A neutral V_Sn center (site 3 of 3) in Sn5HgSe6 (No. 12) (calculated in a cell of 36 atoms) was studied in DFT-r2SCAN, where its density of states within about 0.4 eV of the Fermi energy equals 0.297 states/eV per atom.